Simulation summary

Calculations on a (100)-oriented B11 TiCu surface (d_slab = 6.2 Å) with PET-OMAD-S (machine-learned potential) yield a surface energy per unit area of 2.29 J m-2.
Calculations on a (010)-oriented orthorhombic PtSi surface (d_slab = 7.3 Å) with MACE-MPA-0 (machine-learned potential) yield a surface energy per unit area of 1.46 J m-2.
With PBE+D3, we obtain for the (100) surface of KC (Immm) (7.0 Å film) (remark: doubtful: it includes the strain energy of another functional's geometry) a surface energy per unit area of 0.41 J m-2.
Calculations on a (0001)-oriented Mn3Sn surface (P63/mmc, no. 194) (d_slab = 4.3 Å) with PET-OMat-S (machine-learned potential) yield a surface energy per unit area of 1.20 J m-2.